When S3SnSr (R-3, No. 148) is calculated with HSE06 hybrid DFT, the lattice parameter along the a axis is 6.790 Å and the lattice parameter c is 19.42 Å.
When MgS3Zn2 (100) (I-4m2, No. 119) (t_film = 5.8 Å) is calculated with HSE06@PBE, the IP is 6.79 eV.
We ran PET-MAD-S 1.6 (machine-learned potential) on the (100) surface of Hg5Se2Te3 (I-4m2) (4.5 Å film) and found that its E_surf is 0.16 J/m2.
When ordered GeMgS1.5Te0.5 (Cm, No. 8) is calculated with M11-L, the strong optical absorption onset E_onset at 10 μm⁻¹ is 2.434 eV, the reflectivity at 589 nm is 32.38 %, the index of refraction n for 589 nm light is 3.639, the imaginary part of the refractive index at 589 nm is 0.074, the index of refraction n for 193 nm light is 1.844 and the imaginary part of the refractive index at 193 nm is 2.012.
When Al5Rh4Ti (110) (P4/mmm, No. 123) (t_film = 8.3 Å) is calculated with DFT (PBEsol), the N(E) within ~0.2 eV of EF is 0.529 states/eV per atom.
We ran r2SCAN meta-GGA on CoFe4 (P-3m1, No. 164) and found that its N(E) within ~0.2 eV of EF is 1.298 states/eV per atom.
We ran r2SCAN meta-GGA on a (110)-oriented slab of AuMgPdZn (thickness ≈ 13 Å, Cu substituted for the outermost Au) and found that its N(E) within ~0.2 eV of EF is 0.378 states/eV per atom.
When As2BaO8V (100) (C2/m, No. 12) (t_film = 4.1 Å) is calculated with HSE12s (remark: doubtful: this k-mesh is coarse for a metal), the IP is 7.46 eV.
When a Rh_W^0 center in Rh5W (P-62m, No. 189) (Rh-rich limit, 36-atom supercell) is calculated with DFT (PBEsol), the energy of formation is 0.09 eV.
We ran HSE06 hybrid DFT on ordered CdSiAs1.5P0.5 (C2, No. 5) and found that its mh* (harmonic average over directions) is 0.206 m₀.
When Au4Pt (101) (I4/m, No. 87) (t_film = 3.4 Å) is calculated with r2SCAN meta-GGA, the average nearest-neighbor distance ⟨dNN⟩ is 2.699 Å, the z_max − z_min of the slab's atomic positions is 2.572 Å and the smallest interatomic separation is 2.677 Å.
When a (11-20)-oriented slab of SSc2Si (thickness ≈ 7 Å, indexed as {110} in the underlying cubic cell) is calculated with HSE06 hybrid DFT, the work function Φ is 3.97 eV.
When Al2B2Mn3 (Cmmm, No. 65) is calculated with mTASK, the calculated electronic band gap is 0.00 eV.
When ordered Ba0.5Sr0.5InI3 (R3, No. 146) is calculated with SevenNet-l3i5 (machine-learned potential), the K0 is 6 GPa.
When a (001) film of Sc5Bi4Se (about 15 Å thick (on the ordered crystal's own axes)) is calculated with DFT-LDA, the N(E) within ~0.2 eV of EF is 0.313 states/eV per atom.
We ran SevenNet-l3i5 (machine-learned potential) on Ge3Sc (Cmcm, No. 63) and found that its atomic volume is 18.8 Å3/atom.
When a neutral In interstitial in Zr2Rh2In (P4/mbm) (30-atom cell) is calculated with BEEF-vdW, the N(E) within ~0.4 eV of EF is 0.654 states/eV per atom.
When the (010) surface of InGaN2 (Pmc21) (11.6 Å film) is calculated with r2SCAN+SOC, the E_vac − E_CBM is 4.15 eV.
When the (100) face of Rb2CrCl4 (rubidium tetrachlorochromate(II)) (I4/mmm, No. 139) (t_film = 5.0 Å) is calculated with HSE06 hybrid DFT, the IP is 5.50 eV.
When Mg2Ag4Ga2OF13 (Pm) (far pair) is calculated with DFT (PBEsol) (remark: doubtful: the reference from which the result counts may be unsound), the E_int of the pair (< 0 for attraction) is 0.683 eV.
When BiPt16Sb (C2/m, No. 12) is calculated with PET-OMat-S (machine-learned potential), the atomic volume is 16.4 Å3/atom.
When CSb2Ti6 (111) (Fm-3m, No. 225) (t_film = 4.8 Å) is calculated with DFT-LDA, the N(E) within ~0.2 eV of EF is 1.375 states/eV per atom.
We ran r2SCAN+rVV10 on Na4CoO4 (P-1) (remark: not the ground state) and found that its largest local magnetic moment (spin contribution) is 3.068 Bohr magnetons.
We ran MACE-MPA-0 (machine-learned potential) on Pt5TiV4 (110) (P4/mmm, No. 123) (t_film = 7.6 Å) and found that its E_surf is 2.33 J/m2.
We ran r2SCAN+rVV10 on a Re_Hf center (10-fold site) in Hf3Te2 (I4/mmm, No. 139) (substitution level 1/15) and found that its N(E) within ~0.4 eV of EF is 0.401 states/eV per atom.
When CSiZr2 (100) (Pmn21, No. 31) (t_film = 4.8 Å) is calculated with r2SCAN meta-GGA (remark: doubtful: it includes the strain energy of another functional's geometry), the E_surf is 1.86 J/m2.
We ran r2SCAN meta-GGA on the (11-20) surface of α-MoB2 (P6/mmm) (6.0 Å film) and found that its N(E) within ~0.2 eV of EF is 0.514 states/eV per atom.
We ran DFT-LDA on Se substituting for O in Sr4NiO6 (R-3c) (8.33% Se) (remark: doubtful: the moment doesn't fit the electron count, so bands are partly filled on this k-mesh) and found that its net spin magnetisation per cell is 0.643 Bohr magnetons and its largest local magnetic moment (spin contribution) is 0.230 Bohr magnetons.
We ran DFT (PBEsol) on Mn substituting for Cu in CuAl2O4 (I41/amd) (1 in 4) and found that its N(E) within ~0.4 eV of EF is 0.517 states/eV per atom, its spin polarisation in the vicinity of the Fermi level is -24.86 %, its net spin magnetisation per cell is 6.282 Bohr magnetons and its largest local magnetic moment (spin contribution) is 3.548 Bohr magnetons.
We ran r2SCAN meta-GGA on a Ga_Al center (6-fold site) in sillimanite (Al2O5Si) (Pnma, No. 62) (substitution level 1/8) and found that its lattice parameter along the a axis is 7.719 Å, its lattice constant b is 5.792 Å, its lattice parameter c is 7.526 Å, its average distance from the dopant site to its 6 nearest neighbors is 1.973 Å and its per-atom volume change ΔV/V0 is 1.313 %.
We ran r2SCAN meta-GGA on In3Ir2Mg3Rh (10-10) (P-62m, No. 189) (t_film = 13.2 Å) and found that its average nearest-neighbor distance ⟨dNN⟩ is 2.699 Å, its z_max − z_min of the slab's atomic positions is 11.59 Å and its smallest interatomic separation is 2.625 Å.
We ran BLYP on CdPbS4Sn2 (P4/mmm, No. 123) and found that its formation enthalpy is -0.52 eV per atom.